Calculated properties

bilayer of MoSSe (S-Mo-Se from the bottom) in AbA CaC stacking, sites lettered from the bottom, anions in capitals | r2SCAN+rVV10 | interlayer spacing between the facing atomic planes 3.203 Å | interlayer shear mode of rigid layers 17.3 cm-1 | interlayer breathing mode of rigid layers 31.7 cm-1
monolayer PtSe2 on monolayer SnS2 in antiparallel AbC AcB stacking, sites lettered from the bottom, anions in capitals, strained to a common lattice | rev-vdW-DF2 (remark: not checked against measurements; sensitive to the choice of valence shells) | interlayer spacing between the facing atomic planes 2.931 Å
AbbA BcA stacking configuration of the parallel HfS2-on-GaS bilayer, sites lettered from the bottom, anions in capitals, strained to a common lattice | r2SCAN+rVV10 (remark: not checked against measurements) | interlayer spacing between the facing atomic planes 3.109 Å | electrostatic potential step (vacuum above minus below) -26.1 mV | interlayer shear mode of rigid layers 15.9 cm-1 | interlayer breathing mode of rigid layers 31.4 cm-1 | electron transfer from the lower layer to the upper 0.81 ×10¹² cm⁻²
R-type (AbA BcB) heterobilayer of MoSSe atop MoSe2 (Se-Mo-S with Se at the interface), sites lettered from the bottom, anions in capitals, strained to a common lattice | LDA (remark: not checked against measurements) | interlayer spacing between the facing atomic planes 3.074 Å | electrostatic potential step (vacuum above minus below) -775.1 mV | interlayer shear mode of rigid layers 20.4 cm-1 | interlayer breathing mode of rigid layers 31.1 cm-1
two-layer vdW heterostructure stacked AbA BaB with WSe2 beneath H-MoSTe (S-Mo-Te from the bottom), sites lettered from the bottom, anions in capitals, strained to a common lattice | LDA (remark: not checked against measurements) | interlayer spacing between the facing atomic planes 2.972 Å | electrostatic potential step (vacuum above minus below) 1300.2 mV | interlayer shear mode of rigid layers 17.4 cm-1 | interlayer breathing mode of rigid layers 30.9 cm-1
monolayer PtS2 on monolayer HfS2 in antiparallel AbC AcB stacking, sites lettered from the bottom, anions in capitals, strained to a common lattice | rev-vdW-DF2 (remark: not checked against measurements; sensitive to the choice of valence shells) | interlayer spacing between the facing atomic planes 2.944 Å
MoSSe-on-WSe2 heterobilayer in AbA BaB registry (S-Mo-Se with S at the interface), sites lettered from the bottom, anions in capitals, strained to a common lattice | optB86b-vdW (remark: not checked against measurements; sensitive to the choice of valence shells) | interlayer spacing between the facing atomic planes 3.105 Å
antiparallel bilayer ZrSe2 with AbC AcB stacking, at +2% biaxial strain, sites lettered from the bottom, anions in capitals | rev-vdW-DF2 (remark: not checked against measurements; sensitive to the choice of valence shells) | interlayer spacing between the facing atomic planes 3.071 Å
2L MoSe2 (3R, AbA/BcB), under a vertical pressure of 8 GPa, sites lettered from the bottom, anions in capitals | r2SCAN+rVV10 (remark: not checked against measurements) | interlayer spacing between the facing atomic planes 2.710 Å | electrostatic potential step (vacuum above minus below) -124.5 mV | interlayer shear mode of rigid layers 32.4 cm-1 | interlayer breathing mode of rigid layers 57.9 cm-1 | splitting of the top two valence bands at K 144 meV | mean electrostatic potential at the upper layer's atoms minus the lower's -118.8 mV
antiparallel bilayer of GaS in AbbA BaaB stacking, sites lettered from the bottom, anions in capitals | r2SCAN+rVV10 | interlayer spacing between the facing atomic planes 3.202 Å | interlayer shear mode of rigid layers 15.9 cm-1 | interlayer breathing mode of rigid layers 31.1 cm-1
bilayer of GaSe-type In2SSe (S-In-In-Se from the bottom) on InSe in AbbA BccB stacking, sites lettered from the bottom, anions in capitals, strained to a common lattice | LDA (remark: not checked against measurements) | interlayer spacing between the facing atomic planes 2.805 Å | electrostatic potential step (vacuum above minus below) 129.6 mV | interlayer shear mode of rigid layers 15.5 cm-1 | interlayer breathing mode of rigid layers 25.7 cm-1
an antiparallel bilayer of PtS2 in AbC AcB stacking, under a vertical pressure of 8 GPa, sites lettered from the bottom, anions in capitals | LDA (remark: not checked against measurements) | interlayer spacing between the facing atomic planes 2.200 Å | electrostatic potential step (vacuum above minus below) 199.7 mV | interlayer shear mode of rigid layers 35.9 cm-1 | interlayer breathing mode of rigid layers 66.5 cm-1 | mean electrostatic potential at the upper layer's atoms minus the lower's 183.7 mV
parallel heterobilayer of SnSe2 on ZrSe2 with AbC AbC stacking, sites lettered from the bottom, anions in capitals, strained to a common lattice | LDA (remark: not checked against measurements) | interlayer spacing between the facing atomic planes 2.804 Å | electrostatic potential step (vacuum above minus below) -42.2 mV | interlayer shear mode of rigid layers 18.0 cm-1 | interlayer breathing mode of rigid layers 34.4 cm-1
Bernal-stacked bilayer BN in the parallel Ab Bc configuration, at +4% biaxial strain, sites lettered from the bottom, anions in capitals | LDA (remark: not checked against measurements) | interlayer spacing between the facing atomic planes 3.211 Å | electrostatic potential step (vacuum above minus below) 189.3 mV | interlayer shear mode of rigid layers 39.9 cm-1 | interlayer breathing mode of rigid layers 83.0 cm-1 | mean electrostatic potential at the upper layer's atoms minus the lower's 183.7 mV
AcBbA BcCaB-stacked α-In2Se3 bilayer with the fourfold-coordinated sides facing inward, at -4% biaxial strain, sites lettered from the bottom, anions in capitals | optB86b-vdW (remark: not checked against measurements; a layer's own planes slip at some shifts, so it may keep its form only by symmetry; sensitive to the choice of valence shells) | interlayer spacing between the facing atomic planes 3.096 Å
AbbA BccB stacking configuration of a parallel InSe bilayer, under a vertical pressure of 0.5 GPa, sites lettered from the bottom, anions in capitals | rev-vdW-DF2 (remark: not checked against measurements; sensitive to the choice of valence shells) | interlayer spacing between the facing atomic planes 2.917 Å